First-principles data

formula; space group; case; functional; remark; surface energy [J/m2]
(10-10) hexagonal Ti5Ta surface; P-62m; 17.4 Å thick film; EAM (force field); -; 1.45
Sr5Se4Te; I4/m; (001) surface, 12.6 Å film; r²SCAN; -; 0.38
(010) monoclinic In3AsS3 surface; Cm; 4.0 Å thick film; r²SCAN; -; 0.33
(11-20) trigonal PbSn2S3 surface; P-3m1; 4.1 Å thick film; PBEsol; -; 0.20
(010) monoclinic Y2LuScO6 surface; P21/c; 10.9 Å thick film; HSE06; -; 1.40
(010) monoclinic Ba2Al surface; C2/m; 9.1 Å thick film; HSE06; doubtful: it includes the strain energy of another functional's geometry; 0.32
α-TeO2; P41212; (100) surface, 9.7 Å film; mBEEF; doubtful: it includes the strain energy of another functional's geometry; 0.37
(100) tetragonal MgMnP surface; P4/nmm; 5.6 Å thick film; HSEsol; doubtful: it includes the strain energy of another functional's geometry; 0.99